DFT results

LC-ωPBE-D3(BJ)/SMD//B3LYP-D4 gives the aqueous oxidation of the Ge-Si bond of GeHF2-SiH3 (a cluster model of SiGe) by peracetic acid (3 further explicit waters, etchant at 1 mol/L, multistep oxidation) (remark: this method missed its lab check; ωB97M-V's barriers for Ge and SiGe are far above those from measured etch rates) a ΔG‡ at 25 °C (maximum rise in G from the reactants or any prior minimum) of 91.8 kJ mol⁻¹ and a log10(k_Eyring/s⁻¹) per bond at 25 °C with 1 mol/L etchant of -3.3. r²SCAN-D4//ωB97X-D3(BJ) gives the ionizing collision of an electron with a free WF5(NCO) molecule producing WF4(NCO) + F⁺ + 2e (remark: not checked against measurements) a 0 K thermochemical threshold energy of 22.74 eV.